{"formula": "adsorbate-free Ru (0001) facet", "case": "C atom (in C6H18N3Si; bonded to 3 H and N; C-N 1.48 Å; one of 5 alike) of reacted SiH(NMe2)3 (split into C6H18N3Si (on Ru) and H (on Ru)), surface coverage 0.99 nm⁻²", "xc": "r2SCAN+rVV10", "remark": "other products may be lower", "shortest C-H bond distance [Å]": 1.09, "longest C-H bond distance [Å]": 1.10, "height along the surface normal, measured from the adsorbate-free slab's topmost heavy atom [Å]": 2.8}
{"formula": "low-cristobalite SiO2 (101) facet terminated by single silanols at 4.9/nm²", "case": "C atom (in C7H12HfN; bonded to 3 H and N; C-N 1.45 Å) of the adsorbed product of the step O-Hf(C5H5)(NMe2)2* + H2 → O-HfH(C5H5)(NMe2)* + HNMe2 (earlier: HfCp(NMe2)3 binds at O-H and loses NMe2 as HNMe2), surface coverage 0.61 nm⁻²", "xc": "r2SCAN+rVV10", "remark": "the product may have lower forms", "shortest C-H bond distance [Å]": 1.09, "longest C-H bond distance [Å]": 1.10, "height along the surface normal, measured from the adsorbate-free slab's topmost heavy atom [Å]": 1.5}